Crystal & Space group & Functional & Remark & Formation energy [eV per atom] & experimental value \\
\hline
Ag2HgSiSSe3 & Cm & PBEsol+D3(BJ) & doubtful: it includes the strain energy of another functional's geometry & -0.2 & - \\
intermetallic CaScTaIr₂ & I-4m2, tetragonal & hybrid DFT (HSE06) & - & -0.7 & - \\
intermetallic PtNiCuAl₃ & P3m1, trigonal & vdW-DF-C09 & - & -0.6 & - \\
Zr2MoAu & P4/mmm & PET-MAD-S 1.6 (machine-learned potential) & - & -0.4 & - \\
HfTa3Nb2C3 & P3m1 & MS2 & doubtful: it includes the strain energy of another functional's geometry & -0.6 & - \\
intermetallic Ca₂AuAl₇ & P-4m2, tetragonal & OFR2 & - & -0.3 & - \\
CdSbO₂Cl & P2₁/m, monoclinic & PBEsol+D3(BJ) & doubtful: it includes the strain energy of another functional's geometry & -1.3 & - \\
Pb₂P₂Te₅ & P-3m1, trigonal & BEEF-vdW & - & 0.0 & - \\
gallium arsenide GaAs & P6₃/mmc, hexagonal & N12 & - & 0.0 & GaAs (zincblende, F-43m): formation enthalpy = -74 kJ/mol \\
ruthenium germanide RuGe₂ & Pnnm, orthorhombic & DFT (r2SCAN) & - & 0.0 & - \\
intermetallic HfZrV₂Sn₂ & Cmcm, orthorhombic & SevenNet-0 (machine-learned potential) & doubtful: it relaxed to a cell whose proportions differ from the given one's by over 8% & -0.3 & - \\
InSi₂HS & P3m1, trigonal & r2SCAN+rVV10 & - & -0.3 & - \\